First-principles data

chlorinated rutile TiO2(110), with 2.6 terminal Cl and 2.6 bridging Cl per nm², surface Ti atom (bonded to 5 O, and to O of the adsorbate; 2.6 Å below the adsorbate-free surface's top heavy atom) beside intact adsorbed MeOH, coverage 0.87 × 10¹⁴ cm⁻² | PBEsol ΔSCF on r²SCAN+rVV10 geometries (remark: its lab check passed, but had no case like this; its calibration, in a metal, may not carry over; less sure, as electrons probably drifted into a level that the hole pulls down; less sure for a transition metal in a compound) | core-level Ti 2p3/2 binding energy (from the vacuum level of the adsorbate-free surface, calibrated to one measured line): 463.89 eV